At the r²SCAN level, the (10-11) facet of hexagonal HfPdAs (hafnium palladium arsenide) (P-62m) shows a γ_surf of 1.1 J/m2.